First-principles data

Formula  Symmetry  Functional  Remark  Highest Γ-point phonon frequency [1/cm]
BeHgZn₂S₄  I4̄2m  GGA-PBEsol  without LO-TO splitting  550
Ga₃Al₂N₃P₂  R3m  r²SCAN  without LO-TO splitting  730
MgBi₂Te₄  R3̄m  SevenNet-l3i5+D3(BJ) (machine-learned potential)  without LO-TO splitting  185
CsZnAs  C2/m  r²SCAN  without LO-TO splitting  266